First-principles data

Q: What does DFT-HSE06 give for CsNpPuO6 in C2/m?
A: The calculated Eg (direct) is 2.44 eV.